Calculated properties

At the DFT-PBEsol level, the (001) surface plane of Fe2Pt [I4_1/amd, tetragonal] (16.9 Å thick film) shows a surface formation energy of 2.23 J/m2.
At the HISS level, a vanadium substitutional on chromium in Cr4AgZnS8 [F-43m, cubic] (doped with 25% vanadium) shows a M_tot per cell of 10 μB and a largest atomic spin magnetic moment of 2.944 μB.
At the DFT-HSE06 level, the (100) surface of Pb4S3Se [Pmmn] (4.2 Å film) shows an electron affinity of 2.87 eV.
At the HISS level, the (10-11) surface plane of Ba2SeH2 [P-3m1, trigonal] (17.3 Å thick film) shows a theoretical direct band gap of 2.960 eV.
According to DFT-r2SCAN, a neutral vacant tin site in Hf6MnSn2 [P-62m, hexagonal] (simulation box of 27 atoms) has a density of states N(E) averaged over approximately EF ± 0.4 eV of 0.900 states/eV per atom.
At the DFT-HSE06 level, a neutral molybdenum-on-selenium antisite (site 7 of 8) in Ta2WMoSe8 [P1, triclinic] (simulation box of 24 atoms) shows a density of states N(E) averaged over approximately EF ± 0.4 eV of 0.235 states/eV per atom.
At the DFT-r2SCAN level, the (11-20) surface plane of NaLuPo2 [R-3m, rhombohedral] (8.8 Å thick film) shows a theoretical direct band gap of 1.787 eV.
According to DFT-PBEsol, a neutral copper-on-aluminum antisite in YCu3Al2 [Cmcm, orthorhombic] (24 atoms per supercell, pure elements as reference) has a ΔEf of 0.61 eV.
According to PBEsol+DMFT, a cadmium substitutional on indium in Ni3InN [Pm-3m, cubic] (1-in-8 replacement) has a largest persistent d-electron local moment in the paramagnet of 0.059 μB and a largest instantaneous d-shell magnetic moment of 1.018 μB.
At the DFT-r2SCAN level, a silver substitutional on silicon in A15 Cr3Si (1-in-8 replacement) shows a density of states N(E) averaged over approximately EF ± 0.4 eV of 0.658 states/eV per atom.
At the rVV10 level, a 2D sheet of MgBrAt [C2/m, monoclinic] (2-layer stack) shows an electron band mass of 0.22 m_0.
At the DFT-r2SCAN level, the (001) surface plane of rock salt CeSb (15.7 Å thick film) (remark: doubtful) shows an electron spin polarization in an energy window around EF of 95.18 %.
According to PET-MAD-S 1.6 (machine-learned potential), Al3B2P4As [Cm, monoclinic] has a V/N of 17.0 Å^3/atom.
At the HSE06+D3 level, a 2D sheet of HfZr2S6 [P-31m, trigonal] (3-layer stack) shows a nearest-neighbor distance averaged over all atoms of 2.539 Å, an out-of-plane distance between the outermost atoms of 14.99 Å and an average interlayer spacing of 6.057 Å.
At the SOGGA11 level, a neutral vacant magnesium site in MgMnO2 [C2/m, monoclinic] (simulation box of 32 atoms) shows a M_tot per cell of 2 μB and a largest atomic spin magnetic moment of 4.401 μB.
According to DFT-r2SCAN, a neutral vacant bismuth site in Bi3Se3O [P6_3/m, hexagonal] (28 atoms per supercell, pure elements as reference) (remark: doubtful) has a ΔEf of -0.32 eV.
According to DFT-r2SCAN, the (110) surface plane of Ta8Ru [I4/mmm, tetragonal] (13.8 Å thick film) has a surface formation energy of 2.74 J/m2.
According to DFT-PBEsol, an iron substitutional on aluminum (4-fold site) in Hf2Zr2Al2C5 [Cm, monoclinic] (1-in-6 replacement) has a substitution energy E_sub of 1.28 eV.
According to DFT-PBEsol, ordered Cs0.2Rb0.8I [Immm, orthorhombic] has a ΔEf of -1.66 eV/atom.
According to MACE-MPA-0 (machine-learned potential), a 2D sheet of TaS5 [P2_1/m, monoclinic] (1-layer) (remark: doubtful: it includes the strain energy of another functional's geometry) has a ΔEf of -0.46 eV/atom.
At the DFT-PBEsol level, a slab model of the (001) surface of Ba2CuP2O8 (thickness: approx. 13 Å) (remark: not the ground state) shows an electron affinity of 4.53 eV.
At the r2SCAN+rVV10 level, the (110) surface plane of Heusler TaNi2Al (12.6 Å thick film) shows a surface formation energy of 2.48 J/m2.
At the PBEsol+DMFT level, Mo substituting for Fe (next to 4 Fe and 4 Si) in Fe3Si [Fm-3m] (8.33% Mo) shows a largest persistent d-electron local moment in the paramagnet of 2.184 μB and a largest instantaneous d-shell magnetic moment of 2.497 μB.
According to DFT-HSE06, La substituting for Ca (next to 4 Ca and 12 Pd) in BaCa3Pd8 [P3m1] (1 in 9) (remark: doubtful: it includes the strain energy of another functional's geometry) has a substitution energy E_sub of -0.56 eV.
At the MEAM (force field) level, the (10-11) surface plane of Co4Pd [R-3m, rhombohedral] (8.8 Å thick film) shows a surface formation energy of 2.06 J/m2.
According to N12, neutral oxygen in an interstitial position in YGaI4 [C2/m, monoclinic] (36 atoms per supercell, pure elements as reference) (remark: doubtful: it includes the strain energy of another functional's geometry) has a ΔEf of -1.78 eV.
According to DFT-HSE06, the (010) surface plane of PbCd2SeTe2 [Cm, monoclinic] (6.8 Å thick film) has a theoretical energy band gap of 1.87 eV.
At the DFT-HSE06 level, MgBeSi2As2P2 [C2, monoclinic] shows a theoretical energy band gap of 1.72 eV.
At the DFT-PBEsol level, Cu3Sc2InO6 [C2/m, monoclinic] shows a ΔEf of -1.97 eV/atom.
At the r2SCAN+rVV10 level, Sr3As2 [Immm, orthorhombic] shows a theoretical energy band gap of 0.27 eV.
According to LDA (VWN), a lutetium substitutional on molybdenum (site 1 of 2) in MoN [P6_3/mmc, hexagonal] (1-in-16 replacement) has a density of states N(E) averaged over approximately EF ± 0.4 eV of 0.416 states/eV per atom.
At the DFT (LDA) level, the (001) surface plane of NaCl-type YSe (5.7 Å thick film) shows a work function φ of 3.33 eV.